Computed values

With r²SCAN+rVV10, we obtain for Ba2SeO5 (space group I4mm) a bulk modulus of 62 GPa.